Computed values

[PBEsol] Fe3Mn5Pt8 (Amm2) (remark: not the ground state): enthalpy of formation = -0.2 eV atom⁻¹
[PET-MAD-S 1.6 (machine-learned potential)] KPbIClBr (Pmmm): enthalpy of formation = -1.4 eV atom⁻¹
[SevenNet-l3i5 (machine-learned potential)] TaZrC₂ (P4/nmm): enthalpy of formation = -0.8 eV atom⁻¹
[PBEsol] LuPdGa2 (Cmmm) (remark: doubtful: it includes the strain energy of another functional's geometry): enthalpy of formation = -0.7 eV atom⁻¹
[PBE] Hf3ZrN2 (Cc): enthalpy of formation = -1.3 eV atom⁻¹
[PBE+D3(BJ)] K₃GaP₂ (C2/c) (remark: doubtful: it includes the strain energy of another functional's geometry): enthalpy of formation = -0.4 eV atom⁻¹
[PBE] ScAlO3 (I4/mcm) (remark: doubtful: it includes the strain energy of another functional's geometry): enthalpy of formation = -3.0 eV atom⁻¹
[PBE] Tb₃Co₄P₄ (Pmmm): enthalpy of formation = -1.1 eV atom⁻¹